Calculated properties

According to LAK on r²SCAN geometries, an O atom (bonded to 1 In and 2 Zn; 2.98 Å from the defect) at interstitial H (charge -1; as a hydroxyl; nearest metals Zn at 2.5 Å, Zn at 2.5 Å, Ga at 2.7 Å, In at 2.9 Å and Ga at 3.0 Å) in amorphous InGaZnO4 (remark: such values missed their lab check; a learned potential made the glass; it may ionize in a larger cell; metals trap two of the electrons, and in HSE06 such forms are almost never as stable as charge +1) has a ¹⁷O quadrupolar coupling constant C_Q of 4.01 MHz.